C3H6MoN2O6 in P2_1/m, #11, under 3 GPa by hybrid DFT (HSE06) → calculated smallest direct gap 3.993 eV
C16H6Cl2N4 in P2_1/c, #14, under 6 GPa by rev-vdW-DF2 → calculated smallest direct gap 1.361 eV
Li3BiO4 in I-43m, #217 by hybrid DFT (HSE06) → calculated smallest direct gap 2.974 eV, shear modulus (Hill average) 48.69 GPa, Young's modulus (Hill average) 124.0 GPa, elastic constant C11 127.4 GPa, elastic constant C12 72.74 GPa, elastic constant C44 71.62 GPa
C18H12ClN3O3 in P-1, #2, under 2 GPa by DSH → calculated smallest direct gap 3.864 eV
Ba3SrGe2O6 in P-3m1 by DD-RSH-CAM+SOC → calculated smallest direct gap 4.010 eV
CdHgSSe in Pmm2 by hybrid DFT (HSE06) → calculated smallest direct gap 0.897 eV
MgZnSe2 in R3m, #160 by hybrid DFT (HSE06) → calculated smallest direct gap 2.686 eV, hole mass (harmonic mean over directions) 0.420 m_e
In3Al2PSb4 in C2, #5, biaxially strained by +1.5% in the (001) plane by r²SCAN50 → calculated smallest direct gap 2.917 eV
SrCuTeF in P4/nmm by PBEsol+D3 → calculated smallest direct gap 1.457 eV
Cs3RbOI2 in Immm, #71 by DFT (r2SCAN) → calculated smallest direct gap 1.236 eV
lead tetraiodide (PbI4) in I-42m, #121 by N12-SX → calculated smallest direct gap 1.423 eV
karrooite (MgTi2O5) in Cmcm, +5.4% shear strain between [010] and [100] by EV93 → calculated smallest direct gap 2.998 eV [experimental value: unstrained MgTi2O5 (pseudobrookite, Cmcm): band gap 3.4 eV]